Computed values

- Pb₂ZrSnO₆ (space group Amm2): DFT-PBEsol (remark: doubtful) hole eff. mass (directional harmonic avg.) 0.640 mₑ
- Ba₃In₂O₆ (space group I4/mmm): DFT-PBEsol hole eff. mass (directional harmonic avg.) 0.917 mₑ
- MoSSe (space group P6̄m2), +1% [112̄0] uniaxial strain: DFT (LDA) hole eff. mass (directional harmonic avg.) 0.786 mₑ
- MgSn₅O₆ (space group P4mm), (001) plane strained biaxially by +1.5%: r2SCAN+D3(BJ) hole eff. mass (directional harmonic avg.) 1.417 mₑ, total energy per atom referenced to zero strain 4.257 meV atom⁻¹, avg. in-plane stress (+ = tension) 2.730 GPa
- WMoS₂Se₂ (space group P3m1): GLLB-SC hole eff. mass (directional harmonic avg.) 0.831 mₑ
- h-BN (space group P63/mmc), -2% biaxial strain in the (0001) plane: DFT (LDA) (remark: doubtful) hole eff. mass (directional harmonic avg.) 0.874 mₑ
- InTaN₂O (space group C2/m), under 6 GPa pressure: DFT-PBEsol hole eff. mass (directional harmonic avg.) 0.367 mₑ
- Ga₃AlP₄ (space group P3m1), -1% [0001] uniaxial strain: DFT (LDA) hole eff. mass (directional harmonic avg.) 0.293 mₑ, total energy per atom referenced to zero strain 1.108 meV atom⁻¹, tension-positive uniaxial stress -1.765 GPa
- Al₂PAs (space group R3m): DFT (LDA) hole eff. mass (directional harmonic avg.) 0.269 mₑ
- SnSi₂O₆ (space group C222): DFT-r2SCAN hole eff. mass (directional harmonic avg.) 1.960 mₑ
- CsPbCl₂Br (space group P4/mmm): rSCAN hole eff. mass (directional harmonic avg.) 0.197 mₑ
- Pb₃SnTi₂O₉ (space group Pmm2): DFT-PBEsol (remark: doubtful) hole eff. mass (directional harmonic avg.) 0.538 mₑ